PdBaP (P213)
functional: r2SCAN meta-GGA
net spin moment: 0.00 μ_B/atom

RbNaMg2H6 (P4/mmm)
functional: r2SCAN meta-GGA
static k value: 19.5

LiMg2F5 (Pmn21)
functional: r2SCAN meta-GGA
theoretical density: 2.95 g/cc
E_compound − E_competing phases: 20 meV/atom
cohesive energy of the solid: 4.82 eV/atom

HgCaO2 (R-3m)
functional: r2SCAN+rVV10
calculated energy gap: 2.82 eV

PdPbO2 (Imma)
functional: HSE06 hybrid DFT
calculated minimum direct band gap: 1.38 eV

NiSi2–Si junction (type B, Ge fraction 1/3 in atomic layer 1, doping density N = 2.5 × 10²⁰ cm⁻³)
functional: our DFT code (PBE)
ΦBn: 0.433 eV
work of separation (WoS): 2.27 J/m²
Fermi-level penetration into the slab's own bands: 0.00 eV
log₁₀ ρc,p: -8.95 Ω cm²

C-polar 3C-SiC(111) surface with 2/3 ML of H and 1/3 ML of Cl at a strain of −0.5%
functional: VASP (PBE)
surface grafting energy: 0.308 eV per site

Si: the Si(001) surface with 2 N, 1 O and 1 H added, and 1 Si removed, structure e4631d
functional: our DFT code (PBEsol)
relative energy (starting structure = 0): -1.26 eV

Mo2SeCl2 (Cmcm)
functional: r2SCAN+rVV10
formation energy from the elements: -0.94 eV/atom

Na2KSb (Fm-3m)
functional: HSE06 hybrid DFT
calculated energy gap: 1.41 eV
lab value: band gap = 1.0 eV (cubic, p-type photocathode)

delafossite GaCuO2 (R-3m)
functional: r2SCAN meta-GGA
theoretical density: 6.30 g/cc
E_compound − E_competing phases: -12 meV/atom
cohesive energy of the solid: 4.61 eV/atom
lab value: density = 6.034 g/cm³ (X-ray)

Si:B (N_B = 10^18.5 cm⁻³, T_growth = 700 °C)
functional: VASP (PBEsol with hybrid band edges)
log₁₀ of the hole density in cm⁻³: 18.50
log10 of the solubility limit in cm⁻³: 18.76
supersaturation in energy terms: -0.0954 eV

TiMoN2 (R-3m)
functional: r2SCAN+rVV10
theoretical density: 7.36 g/cc
E_compound − E_competing phases: 154 meV/atom
cohesive energy of the solid: 6.29 eV/atom
D(EF): 0.49 per eV per atom

Ta-doped WS2 (10^20.62 cm⁻³) grown at 1100 °C with an anion share of 0.65
functional: VASP (PBEsol)
remark: in holes, at the solubility limit
base-10 logarithm of the doping limit per cm³: 20.97

Be–S defect in a layer of Ga21In15N36 of thickness 10 nm
functional: HSE06 multiphonon and radiative capture coefficients in Shockley-Read-Hall statistics
log10 of the trap-assisted (SRH) recombination lifetime: -6.31 s

Tl-doped SnS (10^19.7 cm⁻³) grown at 700 °C with an anion share of 0.9
functional: VASP (PBEsol with hybrid band edges)
remark: in holes, at the solubility limit
base-10 logarithm of the doping limit per cm³: 20.65